Computed values

Q: What does r²SCAN give for monoclinic NiLa3Si3 [C2/m]?
A: The average QTAIM charge of La is 1.25 e, the average QTAIM charge of Ni is -0.78 e and the average QTAIM charge of Si is -0.99 e.

Task: estimate the r²SCAN result for triclinic RaS2O7 [P-1].
Answer: average QTAIM charge of Ra 1.79 e, average QTAIM charge of S 3.97 e and average QTAIM charge of O -1.39 e

Task: estimate the r²SCAN result for Nb3V3Pt2 [R32].
Answer: average QTAIM charge of Nb 0.71 e, average QTAIM charge of V 0.76 e and average QTAIM charge of Pt -2.20 e

Q: What does r²SCAN give for Mg3RhZn [Pmmn]?
A: The average QTAIM charge of Mg is 1.48 e, the average QTAIM charge of Rh is -2.93 e and the average QTAIM charge of Zn is -1.52 e.

Task: estimate the r²SCAN+U result for tetragonal FeZnGeO4 [P4122].
Answer: average QTAIM charge of Zn 1.35 e, average QTAIM charge of Fe 1.45 e, average QTAIM charge of Ge 2.50 e and average QTAIM charge of O -1.33 e

Task: estimate the r²SCAN result for tetragonal GaCoLa2C [P4/mmm].
Answer: average QTAIM charge of La 1.41 e, average QTAIM charge of Co -0.07 e, average QTAIM charge of Ga -1.22 e and average QTAIM charge of C -1.53 e

Q: What does r²SCAN+rVV10 give for orthorhombic Cs4AtCl3 [Cmmm]?
A: The average QTAIM charge of Cs is 0.84 e, the average QTAIM charge of At is -0.76 e and the average QTAIM charge of Cl is -0.86 e.

Q: What does r²SCAN give for SrCa3Pu2N6 [C2/m]?
A: The average QTAIM charge of Sr is 1.43 e, the average QTAIM charge of Ca is 1.46 e, the average QTAIM charge of Pu is 2.05 e and the average QTAIM charge of N is -1.65 e.

Q: What does r²SCAN+rVV10 give for rhombohedral Zr3SbSe8 [R-3m]?
A: The average QTAIM charge of Zr is 2.04 e, the average QTAIM charge of Sb is 1.17 e and the average QTAIM charge of Se is -0.91 e.

Q: What does r²SCAN give for La6FeNiIn2 [I4mm]?
A: The average QTAIM charge of La is 1.02 e, the average QTAIM charge of Fe is -1.15 e, the average QTAIM charge of Ni is -1.27 e and the average QTAIM charge of In is -1.84 e.

Q: What does r²SCAN give for tetragonal Sc4SiTe3 [I4/mmm]?
A: The average QTAIM charge of Sc is 1.55 e, the average QTAIM charge of Si is -1.98 e and the average QTAIM charge of Te is -1.41 e.

Task: estimate the r²SCAN result for Y6MgAg5 [Immm].
Answer: average QTAIM charge of Y 1.50 e, average QTAIM charge of Mg 0.07 e and average QTAIM charge of Ag -1.82 e